Simulation summary

According to PBEsol on r2SCAN geometries, the midpoint of the slip by 1/6[11-2] on (111) in a random fcc Cu0.833Zn0.167 alloy (without segregation) (remark: not checked against measurements) has a gamma-surface energy (GSFE) of 156 mJ/m².
At the RPBE on r2SCAN geometries level, the GSFE-curve midpoint (u/b = 0.5, b = 1/6[11-2]) on (111) in random fcc Ag0.75Cu0.25 (in the absence of segregation) (remark: not checked against measurements) shows a gamma-surface energy (GSFE) of 79.1 mJ/m².
At the PBEsol on r2SCAN geometries level, the GSFE-curve midpoint (u/b = 0.5, b = 1/6[11-2]) on (111) in random fcc Au0.75Pt0.25 (in the absence of segregation) (remark: not checked against measurements) shows a gamma-surface energy (GSFE) of 138 mJ/m².
According to RPBE on r2SCAN geometries, the GSFE-curve midpoint (u/b = 0.5, b = 1/6[11-2]) on (111) in random fcc Ag0.75Zn0.25 (in the absence of segregation) (remark: not checked against measurements) has a gamma-surface energy (GSFE) of 66.3 mJ/m².
At the PBEsol on r2SCAN geometries level, the midpoint of the slip by 1/6[11-2] on (111) in a random fcc Al0.833Mg0.167 alloy (without segregation) (remark: not checked against measurements) shows a gamma-surface energy (GSFE) of 131 mJ/m².
At the r2SCAN level, the 0.5 point of the 1/3[1-100] slip path on (0001) in random hcp Ti0.917Al0.083 (in the absence of segregation) (remark: not checked against measurements; a lower, probably false magnetic state was set aside) shows a gamma-surface energy (GSFE) of 339 mJ/m².
According to PBEsol on r2SCAN geometries, the 0.5 point of the 1/3[1-100] slip path on (0001) in random hcp Ru0.667Rh0.333 (in the absence of segregation) (remark: not checked against measurements) has a gamma-surface energy (GSFE) of 818 mJ/m².
At the RPBE on r2SCAN geometries level, the GSFE-curve midpoint (u/b = 0.5, b = 1/6[11-2]) on (111) in random fcc Ir0.5Pt0.5 (in the absence of segregation) (remark: not checked against measurements) shows a gamma-surface energy (GSFE) of 368 mJ/m².
At the PBEsol on r2SCAN geometries level, the midpoint of the slip by 1/2[1-11] on (110) in a random bcc Mo0.75Ta0.25 alloy (without segregation) (remark: not checked against measurements) shows a gamma-surface energy (GSFE) of 1601 mJ/m².
At the RPBE on r2SCAN geometries level, the midpoint of the slip by 1/6[11-2] on (111) in a random fcc Cu0.5Pt0.5 alloy (without segregation) (remark: not checked against measurements) shows a gamma-surface energy (GSFE) of 211 mJ/m².
According to RPBE on r2SCAN geometries, random bcc Mo0.667Re0.333 at a shear displacement of b/2 on the (110) plane (b = 1/2[1-11]) (in the absence of segregation) (remark: not checked against measurements) has a gamma-surface energy (GSFE) of 1013 mJ/m².